DFT results

We ran r2SCAN+rVV10 on K2HgSe [Fm-3m] and found that its modulus of rigidity is 13 GPa and its E is 34 GPa.
When LaReO$_{4}$(CO$_{3}$) [#4] is calculated with r2SCAN+rVV10, the modulus of rigidity is 25 GPa and the E is 65 GPa.
When Li$_{3}$Al$_{3}$SbAsTe$_{2}$Br$_{2}$ [#25] is calculated with r2SCAN+rVV10, the modulus of rigidity is 17 GPa and the E is 43 GPa.
When Heusler Co2FeGe [Fm-3m] is calculated with r2SCAN, the modulus of rigidity is 102 GPa and the E is 265 GPa.